Simulation summary

MgZnO2 (Pmc2₁) with 6.25% Mo substitution for Mg (1.3×10²¹ cm⁻³), ordered alloy, periodic array of neutral dopants, at the undoped r2SCAN lattice, site symmetry 1, no spin-orbit coupling
functional: LAK on r2SCAN geometries
remark: not checked against measurements; another form is close in energy, and other methods may prefer it
mean energy of the minority-spin Mo d level in the conduction band (above the valence band edge): 5.08 eV
bottom of the minority-spin Mo d level in the conduction band (above the valence band edge): 4.49 eV
top of the minority-spin Mo d level in the conduction band (above the valence band edge): 6.35 eV
filling of the minority-spin Mo d level in the conduction band: 0.0 %
share on Mo of the minority-spin Mo d level in the conduction band: 63 %

Zn2SnO4 (P4122) doped with 3.1×10^21 cm^-3 Mo on Zn sites (12.5% substitution), periodic supercell, dopant charge state q = 0, site next to 6 O, undoped r2SCAN cell parameters, SOC not included
functional: TASK on r2SCAN geometries
remark: not checked against measurements; the valence band edge is ill-defined
mean energy of the minority-spin Mo d level in the conduction band (above the valence band edge): 5.43 eV
bottom of the minority-spin Mo d level in the conduction band (above the valence band edge): 4.86 eV
top of the minority-spin Mo d level in the conduction band (above the valence band edge): 5.91 eV
filling of the minority-spin Mo d level in the conduction band: 0.0 %
share on Mo of the minority-spin Mo d level in the conduction band: 68 %

α-Ga2O3 (R-3c) doped with Mo on 6.25% of the Ga sites (2.6×10²¹ cm⁻³), neutral dopants arranged periodically, fixed undoped r2SCAN cell, without spin-orbit interaction
functional: LAK on r2SCAN geometries
remark: not checked against measurements
mean energy of the minority-spin Mo d level in the conduction band (above the valence band edge): 5.96 eV
bottom of the minority-spin Mo d level in the conduction band (above the valence band edge): 5.72 eV
top of the minority-spin Mo d level in the conduction band (above the valence band edge): 6.15 eV
filling of the minority-spin Mo d level in the conduction band: 0.0 %
share on Mo of the minority-spin Mo d level in the conduction band: 78 %